{"compound": "amorphous SiO2 surface carrying 4.1 × 10¹⁴ OH/cm²", "system": "band of the N-C stretch of CH3 bonded to N (mixed with the N-C stretch of CH2 bonded to C and N; skeletal bend at Hf bonded to three N and O; the highest in wavenumber of 3 such; one mode per cell) at the reacting site after the step O-H* + Hf(NEtMe)4 → O-Hf(NEtMe)3* + HNEtMe, 1.5 nm² cell", "method": "rev-vdW-DF2", "remark": "not checked against measurements; one small patch, and a learned potential made the glass; the product may have lower forms", "per-cell infrared absorption intensity for light polarized normal to the surface [km/mol]": 16}
{"compound": "Si(111) slab with a single H atom adsorbed on every top-layer atom", "system": "band of the Si-H stretch of SiH bonded to three Si (5 modes per cell) at the reacting site before the step Si-H* + Hf(NEtMe)4 → Si-Hf(NEtMe)3* + HNEtMe, 1.2 nm² cell", "method": "rev-vdW-DF2", "remark": "not checked against measurements", "per-cell infrared absorption intensity for light polarized normal to the surface [km/mol]": 76}
{"compound": "OH/NH-terminated β-Si3N4(0001) (6.0 OH nm⁻², 6.0 NH nm⁻²)", "system": "band of the torsion of OH bonded to Si (mixed with the bend of NH bonded to two Si; 3 modes per cell), 1.5 nm² cell", "method": "r2SCAN+rVV10", "remark": "not checked against measurements; less sure, as it couples to atoms that were held", "per-cell infrared absorption intensity for light polarized normal to the surface [km/mol]": 220}
{"compound": "amorphous HfO2 surface carrying 6.7 × 10¹⁴ OH/cm²", "system": "band of the O-H stretch of OH bonded to Hf (one mode per cell), 1.2 nm² cell", "method": "rev-vdW-DF2", "remark": "not checked against measurements; one small patch, and a learned potential made the glass", "per-cell infrared absorption intensity for light polarized normal to the surface [km/mol]": 0.2}